First-principles data

compound & symmetry & system & theory & remark & result \\
\hline
amorphous In-Ga-Zn oxide (In:Ga:Zn = 3:1:2) & - & In atom (neighbours O at 2.07, 2.08, 2.16, 2.41 and 2.61 Å; H at 1.92 Å; nearest metal Zn at 3.24 Å; 1.92 Å from the defect) at an O vacancy holding one H (charge +1; as H on metal; the missing O was bonded to 3 In; nearest metals In at 2.0 Å, In at 2.0 Å, In at 2.2 Å, Ga at 3.5 Å and Zn at 3.7 Å) & HSE06 on r2SCAN geometries & such values missed their lab check, which had only other elements; a learned potential made the glass; the sign means little, as η is near 1 & ¹¹⁵In NMR quadrupolar coupling parameter C_Q -145 MHz; electric field gradient asymmetry parameter 0.87 \\
reaction Mo((CH3)3CN)2(N(CH3)2)2* → Mo(CH3C(CH2)(CH3)N)((CH3)3CN)(N(CH3)2)2* + H* on Si-terminated tetragonal MoSi2(112) & - & - & optB88-vdW//rev-vdW-DF2 & this method puts whole depositions too far uphill & reaction energy with each species adsorbed separately -0.42 eV \\
clean W(110) & - & reaction HfCp(NMe2)3 → C11H22HfN3* + H* (by C-H scission; HfCp(NMe2)3 = (cyclopentadienyl)tris(dimethylamido)hafnium) at a full inhibitor layer of methanethiol (bound by MeSH → CH3S* + ½ H2; 8.1 per nm²), 1.48 nm² cell & optB88-vdW//r2SCAN+rVV10 & not checked against measurements; a product has no bond to the surface, and might desorb & reaction energy from the separated reactants to the adsorbed products 1.22 eV \\
monoclinic (P21/c) ZrO2 with Sc on 6.25% of the cation sites and compensating vacancies on 1.56% of the O sites & - & clamped to the polar phase's (111) plane at +3% biaxial strain, in its own lowest orientation, one quasi-random Zr30Sc2O63 cell & r2SCAN+rVV10 & not checked against measurements & pseudocubic short-axis length 5.005 Å; middle pseudocubic lattice parameter 5.160 Å; longest pseudocubic lattice parameter 5.359 Å \\
AlCl3 on a (2×1)-O overlayer at threefold hollows on Mo(110), θ_O = 1/2 ML & - & coverage 0.89 per nm², reacted: split into AlCl2 (on O) and Cl (on Mo), 1 Al-Cl bond opened & vdW-DF2 & not checked against measurements; counts from the monomer, though the vapour can be largely dimers; other products may be lower & reaction energy for chemisorption from the gas, with reaction at the surface (negative = exothermic) -2.13 eV \\
Hf–O bond cleavage by HCl in the hafnium silicate cluster model Hf(OH)3-OSi(OH)3 in aqueous solution & - & 3 further explicit waters, etchant at 1 mol/L, its parts already together, a path on which the metal first binds the new group & ωB97M-V/SMD//B3LYP-D4 & this method missed its lab check; no saddle was found, so a constrained structure stands in for it; includes the metal's uptake of water; the metal may hold too few waters; forms with a further bridge, which can be much lower, were left out & G(TS3, Hf-O breaking) − ΣG(isolated reactants) at 25 °C -16.0 kJ/mol \\
amorphous InGaZnO4 & - & O atom (bonded to 1 In and 3 Zn; 3.63 Å from the defect) at interstitial H (charge +1; as a hydroxyl; nearest metals Ga at 2.4 Å, Ga at 2.5 Å, In at 2.5 Å, In at 2.6 Å and Zn at 3.3 Å) & DFT-r2SCAN & not checked against measurements; a learned potential made the glass; without the cell's charged background, about 0.2 eV higher per unit of positive charge; with the core hole its sign may differ & initial-state O 1s core-level shift (CLS) from the mean O binding energy in the defect-free film -0.01 eV; initial-state oxygen 1s core-electron binding energy minus that of the same atom without the defect 0.08 eV \\
wurtzite ZnO & P63mc & As_Zn defect, charge +2, spin 1/2, about C3v symmetry, nucleus: Zn with 4 O at 1.96 to 1.99 Å, 5.63 Å from the atom with the most spin, mean of 3 alike & DD-PBE0 on HSE06 geometries & this charge is never the stable one; the sign means little, as η is near 1 & zinc-67 nuclear quadrupole coupling constant (NQCC) -4.29 MHz \\